Computed values

* dissociation of SiH2Cl2 into SiHCl2 and H in the gas phase: B2GP-PLYP-D3(BJ)//ωB97X-D3(BJ) (remark: not checked against measurements) bond dissociation energy at 0 K 3.80 eV
* dissociation of gaseous W(PF3)2 into W(PF3) and PF3: PBE0-D3(BJ)//ωB97X-D3(BJ) (remark: not checked against measurements; a ground state's spin is unsure) bond dissociation energy at 0 K 1.75 eV
* gas-phase dissociation SiCl2(NEt2) → SiCl(NEt2) + Cl: r2SCAN-D4//ωB97X-D3(BJ) (remark: not checked against measurements) bond dissociation energy at 0 K 2.97 eV
* gas-phase dissociation Hf(MeCp)Me(OMe) → HfMe(OMe) + MeCp: B2GP-PLYP-D3(BJ)//ωB97X-D3(BJ) (remark: not checked against measurements) bond dissociation energy at 0 K 4.52 eV
* the gas-phase dissociation ZnH → Zn + H: CCSD(T)//ωB97X-D3(BJ) (remark: not checked against measurements) bond dissociation energy at 0 K 0.84 eV
* gas-phase dissociation MoCpCl → MoCl + Cp: PBE0-D3(BJ)//ωB97X-D3(BJ) (remark: not checked against measurements) bond dissociation energy at 0 K 3.73 eV
* dissociation of B(SiH3)Cl2 into B(SiH3)Cl and Cl in the gas phase: CCSD(T)//ωB97X-D3(BJ) (remark: not checked against measurements) bond dissociation energy at 0 K 5.03 eV
* the gas-phase dissociation NbOBr → NbO + Br: r2SCAN-D4//ωB97X-D3(BJ) (remark: not checked against measurements) bond dissociation energy at 0 K 3.92 eV
* gas-phase dissociation EtC≡CEt → CH3CH2CCCH2CH2 + H, parent molecule: 3-hexyne: B2GP-PLYP-D3(BJ)//ωB97X-D3(BJ) (remark: not checked against measurements) bond dissociation energy at 0 K 4.24 eV
* gas-phase dissociation AlMeI → AlMe + I: PBE0-D3(BJ)//ωB97X-D3(BJ) (remark: not checked against measurements) bond dissociation energy at 0 K 2.36 eV
* gas-phase reaction (InI3)2 → 2 InI3: ωB97M-V//ωB97X-D3(BJ) (remark: not checked against measurements) bond dissociation energy at 0 K 1.03 eV
* gas-phase dissociation SnMeI2 → SnI2 + CH3: PBE0-D3(BJ)//ωB97X-D3(BJ) (remark: not checked against measurements) bond dissociation energy at 0 K 1.12 eV
* the gas-phase dissociation YH → Y + H: B2GP-PLYP-D3(BJ)//ωB97X-D3(BJ) (remark: not checked against measurements; an atom's spin-orbit lowering may be too small) bond dissociation energy at 0 K 2.74 eV
* the gas-phase dissociation InMe(OiPr) → InMe + OiPr: r2SCAN-D4//ωB97X-D3(BJ) (remark: not checked against measurements) bond dissociation energy at 0 K 2.00 eV
* gas-phase dissociation ZnH(OSiMe3) → ZnH + OSiMe3: r2SCAN-D4//ωB97X-D3(BJ) (remark: not checked against measurements) bond dissociation energy at 0 K 4.40 eV
* gas-phase dissociation MeCHO → HCO + CH3, parent molecule: acetaldehyde: PBE0-D3(BJ)//ωB97X-D3(BJ) (remark: not checked against measurements) bond dissociation energy at 0 K 3.56 eV